When Cl on O's site in AlAsO4 (space group P3121) (site 6c at 0.12 0.71 0.79) is calculated with r2SCAN with HSE06 band edges, the charge-state transition level (+1/-1) referenced to the VBM is 4.20 eV and the charge-state transition level (+1/-1) under the CBM is 2.09 eV.

When Mg$_{Ta}$ in Mg$_2$TaN$_3$ (space group C2/m) is calculated with DFT-HSE06 (remark: further charges may be stable), the charge-state transition level (0/-1) referenced to the VBM is 0.00 eV, the charge-state transition level (0/-1) under the CBM is 2.13 eV, the charge-state transition level (-1/-2) referenced to the VBM is 0.01 eV, the charge-state transition level (-1/-2) under the CBM is 2.12 eV, the charge-state transition level (-2/-3) referenced to the VBM is 0.03 eV and the charge-state transition level (-2/-3) under the CBM is 2.10 eV.

We ran DD-RSH-CAM on Zr$_{La}$ in La$_3$CuGeS$_7$ (space group P6$_3$) and found that its charge-state transition level (+1/0) referenced to the VBM is 2.25 eV, its charge-state transition level (+1/0) under the CBM is 0.80 eV, its charge-state transition level (0/-3) referenced to the VBM is 2.89 eV and its charge-state transition level (0/-3) under the CBM is 0.16 eV.

We ran PBE0 on Ca on Hf's site next to N on O's site in monoclinic HfO2 (space group P21/c) and found that its charge-state transition level (+3/+2) referenced to the VBM is 1.27 eV, its charge-state transition level (+2/+1) referenced to the VBM is 2.11 eV, its charge-state transition level (+1/0) referenced to the VBM is 2.42 eV, its charge-state transition level (0/-2) referenced to the VBM is 2.83 eV and its charge-state transition level (-2/-3) referenced to the VBM is 2.90 eV.

We ran DFT-HSE06 on La on Sr's site in tetragonal SrTiO3 (space group I4/mcm) (remark: further charges may be stable; By its imaginary polar vibration the perfect crystal would distort at 0 K, and these numbers are for the undistorted form) and found that its charge-state transition level (+1/0) referenced to the VBM is 3.39 eV and its charge-state transition level (+1/0) under the CBM is 0.00 eV.

When V$_{O}$ in Bi$_4$NbO$_8$Br (space group Pbcn) (Wyckoff 8d, x = 0.09, y = 0.43, z = 0.81) is calculated with DFT-HSE06 (remark: further charges may be stable; By its imaginary polar vibration the perfect crystal would distort at 0 K, and these numbers are for the undistorted form), the charge-state transition level (+2/+1) referenced to the VBM is 2.77 eV, the charge-state transition level (+2/+1) under the CBM is 0.02 eV, the charge-state transition level (+1/0) referenced to the VBM is 2.79 eV and the charge-state transition level (+1/0) under the CBM is 0.00 eV.

We ran DFT-HSE06 on Cu$_{i}$ in calcite-type zinc carbonate (remark: further charges may be stable) and found that its charge-state transition level (+2/+1) referenced to the VBM is 1.08 eV, its charge-state transition level (+2/+1) under the CBM is 4.74 eV, its charge-state transition level (+1/0) referenced to the VBM is 4.79 eV, its charge-state transition level (+1/0) under the CBM is 1.03 eV, its charge-state transition level (0/-1) referenced to the VBM is 4.91 eV and its charge-state transition level (0/-1) under the CBM is 0.92 eV.

When Cl$_{O}$ in Te$_4$O$_9$ (space group R$\bar{3}$) (on the 18f position with (x, y, z) = (0.03, 0.18, 0.9)) is calculated with DFT-HSE06, the charge-state transition level (+1/-1) referenced to the VBM is 2.56 eV and the charge-state transition level (+1/-1) under the CBM is 1.01 eV.

When Zn on Mg's site in Mg3ZnO4 (space group Cmmm) (site 2a at 0 0 0) is calculated with r2SCAN with HSE06 band edges, the charge-state transition level (+1/0) referenced to the VBM is 0.80 eV and the charge-state transition level (+1/0) under the CBM is 4.49 eV.

When F$_{O}$ in ordered Mg$_{0.25}$Zn$_{0.75}$O (space group Cm) (Wyckoff position 2a (0.56, 0, 0.22)) is calculated with DFT-HSE06, the charge-state transition level (+1/0) referenced to the VBM is 3.02 eV and the charge-state transition level (+1/0) under the CBM is 0.05 eV.

We ran DFT-HSE06 on Sr$_{Ag}$ in AgZn$_2$GaO$_4$ (space group I$\bar{4}$2m) (remark: further charges may be stable) and found that its charge-state transition level (+1/0) referenced to the VBM is 1.62 eV and its charge-state transition level (+1/0) under the CBM is 0.03 eV.

We ran r2SCAN with HSE06 band edges on N$_{O}$ in LaBiCu$_2$O$_2$S$_2$ (space group P4mm) and found that its charge-state transition level (0/-1) referenced to the VBM is 0.02 eV and its charge-state transition level (0/-1) under the CBM is 1.40 eV.

When H$_{i}$ in SrLa$_2$O$_4$ (space group Fd$\bar{3}$m) is calculated with r2SCAN with HSE06 band edges, the charge-state transition level (+1/-1) referenced to the VBM is 3.54 eV and the charge-state transition level (+1/-1) under the CBM is 1.61 eV.

We ran r2SCAN+rVV10 with HSE06 band edges on K$_{In}$ in indium phosphide (InP) (remark: further charges may be stable) and found that its charge-state transition level (-1/-2) referenced to the VBM is 1.04 eV and its charge-state transition level (-1/-2) under the CBM is 0.37 eV.

When B on Si's site next to a vacancy of Si in 4H-SiC (space group P63mc) is calculated with DFT-HSE06 (remark: B_Si–v_Si can rearrange into a lower defect), the charge-state transition level (-1/-2) referenced to the VBM is 1.78 eV, the charge-state transition level (-1/-2) under the CBM is 1.36 eV, the charge-state transition level (-2/-3) referenced to the VBM is 2.68 eV and the charge-state transition level (-2/-3) under the CBM is 0.46 eV.

When S on Cd's site in CdZnS2 (space group P-4m2) is calculated with r2SCAN with HSE06 band edges (remark: further charges may be stable), the charge-state transition level (+2/+1) referenced to the VBM is 0.03 eV, the charge-state transition level (+2/+1) under the CBM is 2.51 eV, the charge-state transition level (+1/0) referenced to the VBM is 0.68 eV, the charge-state transition level (+1/0) under the CBM is 1.86 eV, the charge-state transition level (0/-2) referenced to the VBM is 2.00 eV and the charge-state transition level (0/-2) under the CBM is 0.54 eV.